DFT results

DFT (LDA) gives Sr- and Nb-codoped o-HfO2 (Pca2₁), Sr at 6.25% and Nb at 12.5% of the cation sublattice (stress-free, one quasi-random Hf26Nb4Sr2O64 cell, single domain, axis 1 the long one and 3 along the polarization as counted from fluorite) (remark: not checked against measurements) a stiffness coefficient C44 of 84 GPa, a stiffness coefficient C55 of 84 GPa and a stiffness coefficient C66 of 120 GPa.

DFT (r2SCAN) gives Ca- and Ta-codoped o-HfO2 (Pca2₁), Ca at 6.25% and Ta at 12.5% of the cation sublattice (stress-free, one quasi-random Hf26Ta4Ca2O64 cell, single domain, axis 1 the long one and 3 along the polarization as counted from fluorite) (remark: not checked against measurements; the atoms moved further after the cell was relaxed, which leaves some stress) a stiffness coefficient C44 of 89 GPa, a stiffness coefficient C55 of 82 GPa and a stiffness coefficient C66 of 127 GPa.

DFT (PBEsol) gives polar orthorhombic (space group No. 29) ZrO2 with Mg on 3.12% of cation sites, compensating V_O on 1.56% and uncompensated V_O on 1.56% of O sites (stress-free, one quasi-random Zr31MgO62 cell, single domain, axis 1 the long one and 3 along the polarization as counted from fluorite) (remark: not checked against measurements) a stiffness coefficient C44 of 74 GPa, a stiffness coefficient C55 of 75 GPa and a stiffness coefficient C66 of 107 GPa.

DFT (r2SCAN) predicts that Tb-substituted polar orthorhombic Hf0.5Zr0.5O2 with Tb on 18.8% of cation sites and 4.69% of the O sites vacant to compensate it (stress-free, one quasi-random Hf13Zr13Tb6O61 cell, single domain, axis 1 the long one and 3 along the polarization as counted from fluorite) (remark: not checked against measurements; the polar phase is strongly distorted; a more distorted form of the stress-free polar phase is lower) has a stiffness coefficient C44 of 57 GPa, a stiffness coefficient C55 of 64 GPa and a stiffness coefficient C66 of 78 GPa.